## reactant complex of the gas-phase protolysis Ta((CH3)3CN)(N(CH3)2)3 + (CH3)3CNH2 → Ta((CH3)3CNH)((CH3)3CN)(N(CH3)2)2 + HN(CH3)2, singlet spin state
PBE0-D3(BJ)//ωB97X-D3(BJ) results
remark: not checked against measurements
enthalpy at 298 K with respect to the infinitely separated reactants: -36.2 kJ mol⁻¹

## homogeneous gas-phase protolytic reaction between RuOF₄ and HCOOH producing RuO(HCOO)F₃ and HF
CCSD(T)//ωB97X-D3(BJ) (ωB97X-V for some structures) results
remark: the same calculation in ωB97M-V missed its lab check on activation energies; its basis overbinds saddles with such heavy atoms, so the barrier is probably too low
298 K activation enthalpy for the singlet channel measured from the separated-reactant asymptote: -30.3 kJ mol⁻¹

## gaseous ZnMe2(NH3), name: amminedimethylzinc
binary-encounter-Bethe (BEB) theory on G0W0 levels//ωB97X-D3(BJ) results
remark: not checked against measurements
70 eV total electron ionisation (EI) cross-section: 13.3 Å²
100 eV total electron ionisation (EI) cross-section: 13.2 Å²
200 eV total electron ionisation (EI) cross-section: 10.9 Å²
500 eV total electron ionisation (EI) cross-section: 6.83 Å²
1000 eV total electron ionisation (EI) cross-section: 4.30 Å²

## V_O–2F complex near the interface of m-HfO₂(001) on a-SiO₂, located in the monoclinic-phase HfO₂, 5.9 Å off interface #1
hybrid DFT (HSE06) results
remark: one site in one model; its depth differs with its charge; this method missed its lab check
isotropic HFCC (17O) of the atom with the largest spin population, charge state +1: -48.8 MHz

## Si_2O≡Si• dangling bond with added NH₂, near the Al₂O₃/Si(001) interface, 0.6 Å inside the Si from interface 2, where its bottom (001) surface meets Al₂O₃
HISS results
remark: one site in one model; the site was built around H, so may be tight; a lower structure may be missing; the passivant also bonds to other atoms; not checked against measurements
passivation reaction energy (negative if exothermic) exchanging atoms with N₂ molecules and H₂ molecules at a Fermi level at mid-gap of Si: -3.06 eV
ΔE_rxn for passivation (NH₃ in, 1/2 H₂ out, EF at Si midgap, neg. = exothermic): -1.83 eV

## Al₂O₃(0001) (α phase, clean surface), Ti atom (bonded to 4 Br, and to 3 O of the surface) of intact adsorbed TiBr4, coverage 0.73 × 10¹⁴ cm⁻²
PBEsol ΔSCF on r2SCAN+rVV10 geometries results
remark: its lab check passed, but had no case like this; partly dissociated, with a bond stretched by over 18%; its calibration, in a metal, may not carry over; less sure, as electrons probably drifted into a level that the hole pulls down; less sure for a transition metal in a compound
Ti 2p3/2 binding energy (referenced to the vacuum level of the adsorbate-free surface, calibrated to one measured line): 462.64 eV

## Hf at the Mo(110)/bcc Ta(110) coincidence interface, 1 solute per 0.63 nm², 9:8 surface unit cell match, twist angle 19.5°, Ta strain 1.1% and 1.1%
DFT (r2SCAN) results
remark: not checked against measurements; an idealized interface, with no sites tried inside the Ta; an atom of the conductor has entered the other material
energy of segregation to the free tantalum fracture surface from substitutional solution in bulk molybdenum (negative when exothermic): 1.14 eV

## zinc-blende CdTe (space group F-43m), vacancy of Te next to interstitial H, in its lowest form at each charge
DFT (r2SCAN) results
remark: the pair may not be bound; not checked against measurements
lowest principal value of the force dipole tensor at defect charge q = +3, Fermi level at the top of the valence band (positive when it dilates the crystal): 14.4 eV
P2 (principal elastic dipole components ordered P1 ≤ P2 ≤ P3, positive = expansive), q = +3, EF = E_VBM: 15.7 eV
highest principal component of the elastic dipole tensor, P_max (charge state +3, Fermi level at the valence band maximum, positive for expansion of the host): 15.9 eV